DFT results

gaseous Mo(PH3), name: (phosphine)molybdenum by PBE0-D3(BJ)//ωB97X-D3(BJ) (remark: not checked against measurements; a species has a lower, rearranged form; the ion is at best metastable) → EA (adiabatic) 0.22 eV
binding of C₂H₆O₇P₂²⁻ to [La(H₂O)₉]³⁺ in water to give [La(C₂H₆O₇P₂)(H₂O)₆]⁺ and 3 H₂O, ligand, in any protonation state: 1-hydroxyethane-1,1-diphosphonate by ωB97M-V/SMD//B3LYP-D4 with no outer waters (remark: this method missed its lab check; the method's mean absolute error on like measurements is 8.1 log units) → log10 of the association constant at 25 °C 13.7, ΔrG⦵(25 °C) -78.2 kJ/mol
isolated neutral Ta–W atom pair, lowest-energy state found, classical scattering from the repulsive branch, Ta incident on W at rest, as a function of laboratory energy by scalar-relativistic r²SCAN (remark: not checked against measurements) → Sn(E = 198 eV) 487 eV Å², Sn(E = 595 eV) 1010 eV Å², Sn(E = 1984 eV) 2080 eV Å², Sn(E = 5953 eV) 3730 eV Å²
ordered Ge₀.₂₅Si₀.₇₅ in P4̄m2, W_Ge center, ordered alloy by HSE06 (remark: spin-orbit coupling matters here, and is left out; less sure for a partly filled d or f shell; a charge may not be stable; this method missed its lab check) → transition level ε(-/0) measured from the VBM 0.90 eV, transition level ε(-/0) measured down from the CBM 0.02 eV
O interstitial near the amorphous Al₂O₃/amorphous InGaZn₄O₇ interface, 5.4 Å from interface 2 in a-Al₂O₃, bonded to 1 O for q = +2 and to 4 Al for q = -2 by HSE06 (remark: one site in one model; a metastable level; the glass itself may hold the carrier; the defect moves or rebonds away from this site; this method missed its lab check; includes rebonding) → mass-weighted atomic displacement on charge capture or emission, ΔQ (+1/0) 16.9 amu^½ Å
intermediate of the gas-phase ligand exchange Pt(MeCp)(CH3)3 + AlCl3 → Pt(CH3)3Cl + Al(MeCp)Cl2, singlet state, old and new bonds both present by ωB97X-D3(BJ) → Al-C bond distance (bond that forms during the reaction) 1.99 Å, MBO of the Al–C bond that forms in the reaction 1.04
free-standing (110) slab of monoclinic (P21/c) ZrO₂ with 8 cation layers, εxx = εyy = -1.5%, clean slab by r²SCAN+rVV10 (remark: not checked against measurements) → average bond length d_avg of surface O coordinated to 2 metal atoms 1.98 Å, average Bader charge on surface O atoms bonded to 2 cations -1.25 e, average bond length d_avg of surface O coordinated to 3 metal atoms 2.10 Å, average Bader charge on surface O atoms bonded to 3 cations -1.31 e
adsorbed SiCl₄ on clean IrO₂(110), coverage 0.83 per nm², reacted: split into SiCl3 (on Ir and O) and Cl (on Ir), 1 Si-Cl bond opened by vdW-DF2 (remark: the same calculation in r2SCAN+rVV10 missed its lab check; the thin slab distorts; other products may be lower) → adsorption energy of the reacted state relative to the gas-phase molecule (negative if exothermic) -3.15 eV
Ru(0001), with a quarter layer of O in hcp hollows (2×2), O atom (in C9H9O3Ru; bonded to C, and to Ru of the surface; one of 2 alike) of the adsorbed product of the step Ru(dmbd)(CO)3 → C9H9O3Ru* + H* (Ru(dmbd)(CO)3 dissociates at a C-H bond of one of the diene's methyls; dmbd = 2,3-dimethylbutadiene), coverage 0.99 per nm² by r²SCAN on r²SCAN+rVV10 geometries (remark: the product may have lower forms) → ground-state q_Bader(O) -1.11 e, Q_Bader of O (final state, incl. core-hole charge) -0.74 e, Bader electrons gained by the adsorbate upon core-hole creation (overestimates the charge transfer) 0.85, spread of the O 1s initial-state shifts across like atoms (highest minus lowest) 0.30 eV
Si₂H₆ on Si-terminated CoSi₂(111) with 16.1 preadsorbed Si atoms per nm², in-plane cell area 1.12 nm² by rev-vdW-DF2 (remark: this method missed its lab check on clean surfaces) → Ead (negative = bound) -0.35 eV, weakening of adsorption relative to the clean surface (positive if weaker) 0.00 eV
bare amorphous InGaZnO4, O atom (bonded to H and C, and to Zn of the surface; donating an H bond to O) of intact adsorbed iPrOH, coverage 0.86 per nm² by HSE06 ΔSCF on r²SCAN+rVV10 geometries (remark: its lab check passed, but had no case like this; one small patch, and a learned potential made the glass) → O 1s BE (vs. E_vac of the adsorbate-free surface, one-point calibration to experiment) 538.74 eV, oxygen 1s core-electron binding energy shift (ΔCEBE) from the same level in the substrate 2.69 eV
gas-phase dissociative electron attachment e⁻ + SiPh → Si + Ph⁻ by ωB97M-V//ωB97X-D3(BJ) (remark: not checked against measurements) → 0 K thermochemical threshold energy 2.46 eV
decomposition of surface-bound AlH₂ to surface-bound AlH and hydrogen adatom on Rh(111) by RPBE//rev-vdW-DF2 (remark: a bond is so stretched that an adsorbate may be little more than its pieces) → intrinsic activation energy of the surface step, from the adsorbed reactant 0.04 eV
decomposition of adsorbed Ta(NH₃)F₂ to adsorbed Ta(NH₃)F and adsorbed F on the nitrogen-terminated (101̄1) face of ε-TaN by RPBE//rev-vdW-DF2 (remark: this method puts whole depositions too far uphill) → reaction energy with each species adsorbed separately -0.34 eV
wurtzite GaN with 16.7% La on the cation sublattice, (0001) film, -2% epitaxial strain, one Ga₄₀La₈N₄₈ SQS supercell by r²SCAN+rVV10 (remark: not checked against measurements) → c-axis longitudinal speed of sound under open-circuit conditions 7.00 km s⁻¹
a Si dangling bond (backed by three O) with added H near the interface of SiO2 on the polar faces of 4H-SiC, 4.6 Å into the amorphous SiO2 from interface 1, the Si face, (0001), of 4H-SiC against SiO2 by HISS (remark: one site in one model; a lower structure may be missing; the same calculation in HSE06 missed its lab check) → passivation energy (negative if exothermic) relative to molecular H₂, for EF at the 4H-SiC mid-gap -1.48 eV
PbNb3S6 in P63/mcm, r2SCAN structure by HSE06 + Boltzmann transport with a constant mean free path (remark: the same calculation in r2SCAN missed its lab check; so anisotropic that a polycrystal's value can lie far from the mean; numerically unsure, as it hardly conducts in one direction) → apparent carrier concentration from the magnitude of the mean Hall coefficient at 295 K 0.551 ×10²² cm⁻³
O vacancy with added 2 H near the interface of amorphous SiO₂ on amorphous InGaZnO₄ (model 2), in the amorphous SiO₂, 0.5 Å away from interface 2 by HISS (remark: one site in one model; includes a wider rearrangement of the stack; not checked against measurements) → E_bind(2 H) referenced to free atoms, positive for binding, q = +2 for both initial and final states 6.78 eV, Eb relative to 2 free H atoms (positive if bound), EF at the CBM of a-InGaZnO₄ 6.20 eV
the gas-phase dissociative ionization e⁻ + AsF4 → AsF3 + F⁺ + 2 e⁻ by ωB97M-V//ωB97X-D3(BJ) (remark: not checked against measurements) → 0 K thermochemical threshold energy 18.86 eV
hydrogen-passivated Si₀.₅Ge₀.₅(100)-(2×1) surface with a single H on every dimer atom, reaction Ge-H* + Ge2H6 → Ge-GeH2(GeH3)* + H2, 1.22 nm² periodic slab, gas held at 10 Pa by transition-state theory on rev-vdW-DF2//r²SCAN+rVV10 (remark: this method missed its lab check on sticking probabilities; a lower path may exist; one random arrangement of the alloy) → Arrhenius activation energy of the surface reaction starting from the adsorbed state at 250 °C 1.69 eV, log10 of the rate constant from the adsorbed state in s⁻¹ at 250 °C -3.9, lg(k_rev/s⁻¹), T = 250 °C -9.8, log10 of the reactive sticking coefficient at 250 °C -17.5
H-terminated Si(110), neutral Sb atom on Si's site, in-plane supercell area of 1.25 nm² by rev-vdW-DF2//r²SCAN+rVV10 (remark: r2SCAN+rVV10 missed its lab check) → segregation energy from the sixth atomic layer to the top atomic layer (negative if favourable) 0.46 eV, segregation energy from the sixth atomic layer to the second atomic layer (negative if favourable) 0.07 eV, segregation energy from the sixth atomic layer to the third atomic layer (negative if favourable) 0.02 eV, segregation energy from the sixth atomic layer to the fourth atomic layer (negative if favourable) -0.01 eV, segregation energy from the sixth atomic layer to the top atomic layer, with that site's H gone to the gas as ½ H2 (negative if favourable) -1.17 eV
monoclinic ZrO₂, space group P21/c, doped with magnesium (6.25% of cation sites) and containing 3.12% compensating oxygen vacancies, epitaxially strained to the (001) plane of the polar phase at +2% biaxial strain, in its own lowest-energy orientation, single Zr₃₀Mg₂O₆₂ SQS by r²SCAN+rVV10 → theoretical density 5.595 g/cc, effective polar-mode frequency 348 cm-1
gas-phase dissociation SiMe3(NC4H8) → SiMe3 + NC4H8, ligand: pyrrolidino by CCSD(T)//ωB97X-D3(BJ) (remark: not checked against measurements) → bond strength (BDE, 0 K) 4.11 eV
elementary step *SiCl₃N(C(CH₃)(NCH(CH₃)₂))(CH(CH₃)₂) → *SiCl₃ + *iPr-amd on the Si termination of NiSi₂(111), iPr-amd: N,N'-diisopropylacetamidinate by harmonic transition-state theory on r²SCAN+rVV10//rev-vdW-DF2 (remark: the same calculation in rev-vdW-DF2 missed its lab check on barriers; the saddle is mainly another motion than the bond's breaking) → log10 of the site-normalized backward rate constant in s⁻¹ at unit coverages, 300 °C -8.1, log10 of the reaction probability per gas-surface collision at 300 °C -10.7